DFT results

We ran r2SCAN on KTlLiRhF6 (space group F-43m) and found that its E$_{form}$ is -2.5 eV/atom.

When a neutral Cu vacancy (5-fold site) in Ca2Cu3ZnGe4 (space group P-4m2) (30-atom cell) is calculated with HSEsol, the D(E) averaged from about 0.4 eV below to about 0.4 eV above E$_{F}$ is 0.285 states/eV per atom.

We ran MS0 on the (11-20) surface of trigonal HgZn$_{2}$Se$_{2}$Te (space group P3m1) (t$_{film}$ = 8.4 Å) and found that its computed energy gap is 1.4 eV.

We ran PBEsol on monoclinic Sn$_{5}$HgSe$_{6}$ (space group C2/m) and found that its D(E) averaged from about 0.4 eV below to about 0.4 eV above E$_{F}$ is 0.311 states/eV per atom.